DFT results

crystal; system; theory; remark; Al 2p3/2 CLS relative to the substrate component [eV]
AlN(0001) with 3/4 ML of F (1 ML = one per top-layer Al atom); "surface Al atom (bonded to 3 N, and to Cl of the adsorbate; 1.8 Å below the adsorbate-free surface's top heavy atom; one of 2 alike) beside intact adsorbed SiH2Cl2, surface coverage 1.00 nm⁻²"; HSE06 ΔSCF on r2SCAN+rVV10 geometries; "its lab check passed, but had no case like this; the slab has an unscreened polarization field; the slab's own field lowers the top's lines by roughly 0.55 eV against the substrate's; at best metastable, as a reacted form is lower; a bond of the surface opens"; 0.40